DFT results

- Li2VNbO6 (R-3, No. 148): PBEsol calculated direct band gap 1.373 eV
- Pb2MgF6 (P-3m1, No. 164): PET-MAD-S 1.6 (machine-learned potential) (remark: without LO-TO splitting) ω_max(Γ) 534 cm^-1
- Ti4PdPt3Sn4 (P-43m, No. 215): LDA calculated E_g 0.7 eV
- BaSrHf2O6 (P4/mmm, No. 123), under uniaxial strain of +0.8% in the [100] direction: PBEsol strain energy E_s 0.827 meV/atom, uniaxial stress (+ tensile, − compressive) 2.526 GPa
- YScGa2O6 (P-3m1), -1.5% biaxial strain in the (10-10) plane: PBEsol orientationally averaged effective hole mass (harmonic average) 1.123 mₑ, strain energy E_s 4.669 meV/atom, ⟨σ_∥⟩ (tension positive) -4.128 GPa
- In2GaAlO6 (R3, No. 146), biaxial ε_∥ = +0.8%, (0001) plane: SevenNet-0 (machine-learned potential) volume 11 Å³/atom
- Si4Ge3C (P-43m, No. 215): PBEsol volume 18 Å³/atom
- HfSnSi2O8 (Immm, No. 71): GW (G₀W₀@PBE) calculated E_g 4.5 eV